First-principles data

[hybrid DFT (HSE06)] LaAcO2Te in I4mm: calculated minimum direct energy gap = 3.06 eV, calculated band gap with SOC = 2.63 eV, calculated direct gap E_g,dir with spin-orbit coupling included = 2.73 eV
[hybrid DFT (HSE06)] Tl3NdDy2Te6 in C2/m (remark: 4f levels left out): calculated minimum direct energy gap = 1.65 eV, calculated band gap with SOC = 0.82 eV, calculated direct gap E_g,dir with spin-orbit coupling included = 1.43 eV
[r2SCAN+rVV10] NaCeBr4 in C2/m: calculated minimum direct energy gap = 1.04 eV
[hybrid DFT (HSE06)] Li3Ni3FeO8 in P-1: calculated minimum direct energy gap = 2.35 eV
[DFT (r2SCAN)] CdZnO2 in P21: calculated minimum direct energy gap = 0.50 eV
[r2SCAN+rVV10] BaCaPCl in R3m: calculated minimum direct energy gap = 1.64 eV
[hybrid DFT (HSE06)] NaLiUS3 in P21/m: calculated minimum direct energy gap = 2.57 eV
[GW (G0W0 from r2SCAN)] Sr2CoWO6 in P-1: calculated minimum direct energy gap = 2.31 eV, calculated band gap with SOC = 1.98 eV, renormalisation factor Z at the valence-band maximum = 0.62, quasiparticle weight at the conduction band minimum = 0.67